Q: What does r²SCAN+rVV10 give for the ZrTe3 homobilayer?
A: The normal stiffness is 53.7 GPa/nm, the shear stiffness is 13.7 GPa/nm and the gap between the layers' outermost nuclei is 3.311 Å.

Q: What does r²SCAN+rVV10 give for bilayer NbTe2?
A: The normal stiffness is 75.6 GPa/nm, the shear stiffness is 29.8 GPa/nm and the gap between the layers' outermost nuclei is 2.687 Å.

Task: estimate the r²SCAN+rVV10 result for bilayer SrB2Se6.
Answer: normal stiffness 123.3 GPa/nm, shear stiffness 14.3 GPa/nm and gap between the layers' outermost nuclei 2.162 Å

Task: estimate the r²SCAN+rVV10 result for the Na2Sn(OH)6 homobilayer (remark: this method failed a lab check: normal stiffness).
Answer: normal stiffness 124.8 GPa/nm